Simulation summary

At the r²SCAN+SOC level, Ge1 Si1 Ta1 (Cmmm, orthorhombic) shows a density of states within about 0.2 eV of the Fermi level of 0.259 states/eV per atom.

At the rSCAN level, tantalum zirconium carbide (TaZrC2) (Pmmn, orthorhombic) (on the lattice of TaNbC2) shows a density of states within about 0.2 eV of the Fermi level of 0.246 states/eV per atom.

According to rVV10+SOC, VSe2 (vanadium diselenide) (R-3m, rhombohedral) (on the lattice of TaSe2) has a density of states within about 0.2 eV of the Fermi level of 0.629 states/eV per atom, a largest spin moment on one atom of 1.163 μB and a largest orbital moment on one atom, in size of 0.018 μB.

According to r2SCAN meta-GGA, Zr4Mo intermetallic (C2/m, monoclinic) has a density of states within about 0.2 eV of the Fermi level of 1.029 states/eV per atom, a Drude plasma energy (mean over directions) of 3.843 eV and a resistivity times mean free path, ρλ (mean over directions) of 12.90 10⁻¹⁶ Ω m².

According to optB88-vdW, W3Si4 (I4/mmm) has a density of states within about 0.2 eV of the Fermi level of 0.180 states/eV per atom.

According to DFT-LDA, RhGeO4 (Cmmm) (+1% uniaxial strain along [010]) has a density of states within about 0.2 eV of the Fermi level of 0.489 states/eV per atom, an energy relative to the unstrained cell of 1.707 meV/atom and a uniaxial stress, positive in tension of 5.343 GPa.

According to r2SCAN meta-GGA, barium rhodium oxide (BaRh2O6) (P-31m, trigonal) (remark: doubtful: the average over energy may be far from the value at the Fermi level itself, and can even change the other way) has a density of states within about 0.2 eV of the Fermi level of 0.515 states/eV per atom.

According to SOGGA, C1 Ge5 Sn2 (Cmm2, orthorhombic) (+0.8% biaxial strain in the (100) plane) has a density of states within about 0.2 eV of the Fermi level of 0.170 states/eV per atom, an energy relative to the unstrained cell of 1.137 meV/atom and a mean in-plane stress, positive in tension of 0.946 GPa.

According to r2SCAN meta-GGA, WCo2Cu intermetallic (I4/mmm, tetragonal) (on the lattice of WRh2Cu) has a density of states within about 0.2 eV of the Fermi level of 0.846 states/eV per atom, a mean Fermi velocity of 2.478 10⁵ m/s, a spin polarisation near the Fermi level of -28.16 % and a largest spin moment on one atom of 1.582 μB.

According to DFT-LDA, Mo1 S2 Se2 Sn1 (P-6m2, hexagonal) has a density of states within about 0.2 eV of the Fermi level of 0.343 states/eV per atom.

At the r²SCAN+SOC level, Ta3Mo5 (C2) shows a density of states within about 0.2 eV of the Fermi level of 0.491 states/eV per atom.

At the HSE06 hybrid DFT level, zinc iron antimonide (ZnFeSb) (P4/nmm, tetragonal) (on the lattice of CuFeSb) shows a density of states within about 0.2 eV of the Fermi level of 0.126 states/eV per atom, a spin polarisation near the Fermi level of 71.92 % and a largest spin moment on one atom of 3.071 μB.